First-principles data

At the HSE06 level, Hf on Si's site next to N on O's site in alpha-quartz SiO2 (space group P3221) (in its lowest form at each charge) (remark: the supercell may bias an open shell's anisotropy; depends on the cell's size; its two charges lie on unlike sites or axes; not checked against measurements) shows a CTL (+2/+1) referenced to the valence band edge, cell volume changed hydrostatically by -1.5% of 1.411 eV, a CTL (+2/+1) referenced to the valence band edge, cell volume changed hydrostatically by +1.5% of 1.302 eV, a (+2/+1) charge transition level above the VBM at -2% biaxial strain in the (001) plane of 1.376 eV, a (+2/+1) charge transition level above the VBM at +2% biaxial strain in the (001) plane of 1.307 eV, a (+2/+1) charge transition level above the VBM at -1% strain under uniaxial stress along [100], most favorable defect orientation of 1.364 eV and a (+2/+1) charge transition level above the VBM at +1% strain under uniaxial stress along [100], most favorable defect orientation of 1.339 eV.
At the RPBE level, diffusion of the Si self-interstitial along the coincidence interface of tetragonal WSi2(110) with Ta-terminated WC-type TaN(0001) (matched at 4:9 surface cells, rotated by 0.2°, TaN strained by 3.1% and 2.3%) (remark: the same calculation in r2SCAN missed its lab check; an idealized interface) shows a segregation energy relative to the same defect in bulk WSi₂ (negative = favourable) of -2.71 eV.
According to r²SCAN, an O atom (bonded to 1 Ga and 2 Zn; to 1 Ga and 3 Zn without the defect; 1.58 Å from the defect) at an O vacancy holding two H (charge +2; as one H on metal and a hydroxyl; the missing O was bonded to 1 Ga and 3 Zn; nearest metals Zn at 1.7 Å, Zn at 2.0 Å, Zn at 2.9 Å, Ga at 3.0 Å and Zn at 3.1 Å) in amorphous gallium-zinc oxide (1:2 Ga:Zn) (remark: such values missed their lab check; a learned potential made the glass; includes a lasting rearrangement of the glass) has an oxygen-17 quadrupolar coupling C_Q of -3.00 MHz and a η (EFG) of 0.64.
At the HSE06 level, oxygen vacancy in amorphous In–Ga–O (In:Ga = 1:1) (average of 12 sites, O surrounded by 1 In + 2 Ga, Fermi level set to the CBM, referenced to ½O₂) (remark: a learned potential made the glass; not checked against measurements) shows an E^f (q = +2) of 2.82 eV.
According to r²SCAN+rVV10, Zn/Ge co-substituted wurtzite GaN with cation-site fractions of 25% Zn and 25% Ge (0 GPa, one Ga₂₄Zn₁₂Ge₁₂N₄₈ quasirandom supercell, spatially uniform +P to −P switching through P6_3/mmc) has a V‡ per cation site of 22.28 Å3, a c/a at the transition state of 1.424 and a calculated energy gap (at the transition state) of 0.74 eV.
At the binary-encounter-Bethe (BEB) theory on G0W0 levels//ωB97X-D3(BJ) level, gaseous C3F8 (name: octafluoropropane) (remark: not checked against measurements) shows a total ionisation cross section σ_ion for 15 eV electrons of 0.0339 Å², a total ionisation cross section σ_ion for 20 eV electrons of 1.07 Å², a total ionisation cross section σ_ion for 30 eV electrons of 4.85 Å², a total ionisation cross section σ_ion for 50 eV electrons of 9.63 Å², a total ionisation cross section σ_ion for 70 eV electrons of 11.9 Å² and a total ionisation cross section σ_ion for 100 eV electrons of 13.1 Å².
At the transition-state theory on PBEsol level, isolated Bi(ads) at step B (triangular microfacet) of Ti(0001) (remark: the same calculation in r2SCAN+rVV10 missed its lab check on barriers; the program warned about an electronic state; only a scale, as the barrier is under 3 kT) shows an adatom jump rate per path on the terrace at 25 °C of 1.5e+11 s⁻¹, an adatom jump rate per path on the terrace at 100 °C of 2.2e+11 s⁻¹, an adatom jump rate per path on the terrace at 250 °C of 3.4e+11 s⁻¹ and an adatom jump rate per path on the terrace at 400 °C of 4.3e+11 s⁻¹.
According to r²SCAN, Cu diffusion along the Σ3 (112)[1-10] symmetric tilt grain boundary in fcc Rh (remark: this method missed its lab check) has a migration barrier of the Cu_Rh–V_Rh complex in the [1-10] direction of 0.93 eV, a migration barrier of the Cu_Rh–V_Rh complex in the [11-1] direction of 1.00 eV, an energy barrier for Cu interstitial or interstitialcy migration along [1-10] of 0.90 eV and an energy barrier for Cu interstitial or interstitialcy migration along [11-1] of 1.53 eV.
At the ωB97M-V//ωB97X-D3(BJ) level, the protolytic elimination of HCl from SnH₃Cl + H₂ to form SnH₄ in the gas phase (remark: this method missed its lab check on activation energies) shows a H(TS) − H(separated reactants) at 298 K on the singlet (S = 0) surface of 191.6 kJ mol⁻¹.
At the r²SCAN+rVV10 on rev-vdW-DF2 geometries level, an ordered monolayer of the silanetriol C18H40O3Si (O-H* + R-Si(OH)3 → O-Si(OH)2R* + H2O, R = octadecyl) on hydroxylated monoclinic ZrO2(-111), with 4.5 bridging OH per nm² (2.25 molecules per nm², 1 per cell) (remark: this kind of calculation missed its lab check; such changes were mostly too negative; the silanes aren't cross-linked; protons moved, so the layer isn't quite the equation's product; includes a rearrangement of the surface) shows a vacuum level shift ΔE_vac on coating, excluding band bending of -0.61 eV.
According to HSE06, Zr on Y's site next to Zr on Y's site in cubic Y2O3 (space group Ia-3) (charge -1, spin 1/2, on the Y site with 6 O at a mean 2.28 Å and the Y site with 6 O at a mean 2.28 Å, about C1 symmetry, nucleus: Zr with 6 O at 2.16 to 2.26 Å, part of the defect and with the most spin) (remark: not checked against measurements) has a quadrupolar coupling constant of ⁹¹Zr of -33.0 MHz and a quadrupole asymmetry parameter of 0.57.
At the r²SCAN ΔSCF on r²SCAN+rVV10 geometries level, a C atom (in C10H14IrO4; bonded to 3 H and C; one of 4 alike) of the adsorbed product of the step O-H* + Ir(acac)3 → O-Ir(acac)2* + Hacac on hydroxylated m-HfO₂(-111) slab with 2.3 singly coordinated and 2.3 bridge-bonded OH groups per nm² of surface (coverage 0.76 × 10¹⁴ cm⁻²) (remark: its lab check passed, but had no case like this; the product may have lower forms) shows a C 1s core ionization energy (relative to the vacuum level of the surface with no adsorbate, calibrated using one experimental peak) of 290.16 eV.
According to HSE06 on r²SCAN geometries, an O atom (bonded to 1 In and 2 Ga; 3.11 Å from the defect) at an O vacancy (charge 0; the missing O was bonded to 1 In and 2 Ga; nearest metals In at 1.7 Å, Ga at 1.8 Å, Ga at 2.8 Å, Ga at 3.1 Å and In at 3.3 Å) in amorphous indium-gallium oxide (1:2 In:Ga) (remark: such values missed their lab check; a learned potential made the glass; includes a lasting rearrangement of the glass) has an oxygen-17 quadrupolar coupling C_Q of 5.17 MHz.
According to optB88-vdW//rev-vdW-DF2, the reaction 3 HfCl4(g) + 9/2 (CH3)2NNH2(g) → Hf3N4(s) + 9/2 CH3NCH2(g) + 12 HCl(g) + 1/2 NH3(g) (remark: this method missed its lab check, putting depositions too far uphill) has an electronic energy change of the reaction, ΔE of 6.88 eV, a Gibbs reaction energy at 200 °C, all gases at 1 bar each of -0.73 eV, a Gibbs reaction energy at 300 °C, all gases at 1 bar each of -1.98 eV and a Gibbs reaction energy at 400 °C, all gases at 1 bar each of -3.25 eV.
According to r²SCAN, the C–Mg complex (C_Al–Mg_Al) in alpha-aluminum(III) oxide (charge +3, C1 symmetry, local vibrational mode: the highest of 3, mainly a stretch of O-C) (remark: its lab check passed, but had no case like this; the ground state's spin is unsure) has a harmonic isotope shift ν(¹³C) − ν(¹²C) for substitution of the defect C atom of -41.2 cm⁻¹ and a change in harmonic vibrational frequency on ¹⁸O labelling of one ¹⁶O lying 1.28 Å from the C of the defect of -15.4 cm⁻¹.
At the r²SCAN ΔSCF level, the C–C complex (C_N–C_N) in wurtzite aluminium nitride (space group P6₃mc) (charge 0, atom: C with 4 Al at 1.94 to 2.13 Å, part of the defect) (remark: such values missed their lab check; less sure, as charge may have moved towards the hole) shows a C 1s BE shift referenced to the carbon-on-nitrogen defect with charge -1 of 2.34 eV and a final-state relaxation contribution to the C 1s BE shift (reference: C on the N sublattice at charge -1) of -0.65 eV.
At the PBEsol ΔSCF on r²SCAN+rVV10 geometries level, a surface Zn atom (bonded to 3 O, and to Cl of the adsorbate; 1.6 Å below the adsorbate-free surface's top heavy atom) beside reacted MoO2Cl2 (split into ClHMoO3 (with OH from the slab, with no bond to the surface) and Cl (on Zn)) on wurtzite ZnO(10-10) hydroxylated to 3.0 terminal and 3.0 bridging OH plus 3.0 adsorbed H₂O per nm² (coverage 0.75 × 10¹⁴ cm⁻²) (remark: its lab check passed, but had no case like this; other products may be lower) shows a Zn 2p3/2 BE shift from the substrate signal of 0.56 eV.
According to rev-vdW-DF2//r²SCAN+rVV10, the reaction N-H* + V(NMe2)4 → N-V(NMe2)3* + HNMe2 (first ligand exchange) on β-Si3N4(0001) with 6.0 NH2 and 6.0 NH per nm² (1.50 nm² cell) (remark: not checked against measurements) has an adsorption energy prior to reaction, negative for binding of -0.52 eV, an E_rxn (separated products vs. separated reactants) of -0.01 eV, a reaction energy ΔE, separated reactants → separated products, at the most favorable site found of -0.12 eV and a ΔE_rxn from the separated reactants to the adsorbed products, prior to desorption of 0.79 eV.
According to HSE06 on r²SCAN geometries, a Ga atom (with a share of the trapped electrons; neighbours O at 1.87, 1.91 and 1.95 Å; nearest metal In at 2.63 Å; 1.64 Å from the defect) at an O vacancy with one H 4.0 Å away (charge -1; as H on metal; the missing O was bonded to 2 In and 2 Zn; the metals nearest to the vacant site are Ga at 1.6 Å, In at 1.6 Å, Zn at 2.1 Å, Ga at 3.2 Å and Zn at 3.4 Å) in amorphous In-Ga-Zn oxide (In:Ga:Zn = 3:1:1) (remark: such values missed their lab check; a learned potential made the glass; it may ionize in a larger cell; metals trap two of the electrons, and in HSE06 such forms are almost never as stable as charge +1) has a ⁷¹Ga QCC (C_Q) of -19.6 MHz and a η (EFG) of 0.59.
According to LDA, an SnS-type monolayer of PbGeSSe (Ge and Se above, Pb and S below) (in a form with the polar displacement along the diagonal, on its own relaxed lattice) (remark: not checked against measurements) has an energy referenced to the polar state of 3.84 meV per 4-atom cell.
According to optB88-vdW//rev-vdW-DF2, the reaction CH3CH(CH3)OH* → CH3CH(CH3)O* + H* on Ru(0001) precovered with 4.9 C2H5 per nm² (1.02 nm² cell) (remark: the same calculation in rev-vdW-DF2 missed its lab check on clean surfaces' barriers; the layer has a lower arrangement that the search missed; the search may have missed a lower arrangement of the layer; any barrier to entering the layer is left out) has a transition-state energy referenced to the vapour-phase reactant of -0.04 eV.
At the r²SCAN+rVV10 level, a 6-atom Bi cluster on bare InP(110) (lowest form found, unreacted with the surface) (remark: this method missed its lab check) shows an E_b = [n E_adatom/slab − E_cluster/slab − (n − 1) E_slab]/n of 0.75 eV, an average binding energy per atom of the supported cluster, free-atom reference (positive = bound) of 2.61 eV, a reaction energy for dissociation into adsorbed fragments of 4 and 2 atoms of 1.06 eV and a reaction energy for dissociation into adsorbed fragments of 3 and 3 atoms of 1.66 eV.
At the HSE06 level, a substitutional Cr impurity at the Ti site (Cr_Ti) in tetragonal strontium titanium trioxide (charge -1, spin 3/2, about C1 symmetry, nucleus: Ti with 6 O at 1.86 to 2.05 Å, 3.84 Å from the atom with the most spin, mean of 3 alike) (remark: not checked against measurements; some of the distortion may be the host's own; its structure isn't quite that of the measured centre) shows a nuclear quadrupole coupling constant C_Q of ⁴⁷Ti of 3.47 MHz and a quadrupole asymmetry parameter of 0.34.
At the PBEsol level, ZrO₂:(Sc,Mo) in the polar Pca2₁ phase, on 6.25% and 3.12% of cation sites respectively (no applied stress, Zr₂₉Sc₂MoO₆₄ quasirandom supercell (one configuration), homogeneous reversal via polar-spacer layer interchange) (remark: not checked against measurements; another path to the same state is lower) shows a ferroelectric switching barrier of 91.0 meV per formula unit.